DFT results

Within LAK ΔSCF on r2SCAN geometries, an O atom (of a hydroxyl; neighbours Zn at 1.99 Å (which has 4 O), Zn at 2.00 Å (4 O), In at 2.32 Å (4 O); H at 0.972 Å; 0.97 Å from the defect) at interstitial H (charge -1; as a hydroxyl; nearest metals Zn at 2.3 Å, Zn at 2.5 Å, Zn at 2.6 Å, In at 2.7 Å and Ga at 3.3 Å) in a-InGaZnO₄ (remark: a learned potential made the glass; it may ionize in a larger cell; metals trap two of the electrons, and in HSE06 such forms are almost never as stable as charge +1; without the cell's charged background, about 0.2 eV higher per unit of positive charge) is found to have a XPS chemical shift ΔEb of the O 1s level relative to its mean in the defect-free film of 1.08 eV.